{"formula": "Sr2Pt3AuGa4 intermetallic", "sg": "P-4m2", "case": "under biaxial strain of +1% in the (001) plane", "xc": "LAK", "DOS within ~0.2 eV of EF [states/eV per atom]": 0.454}
{"formula": "iron palladium antimonide FePd6Sb", "sg": "P4/mmm", "case": "under biaxial strain of +3% in the (001) plane", "xc": "LDA", "DOS within ~0.2 eV of EF [states/eV per atom]": 0.839, "spin polarisation near the Fermi level [%]": -40.82, "maximum site-projected spin moment [μB]": 3.209, "strain energy Es [meV/atom]": 13.95, "mean in-plane normal stress in the tension-positive convention [GPa]": 4.797}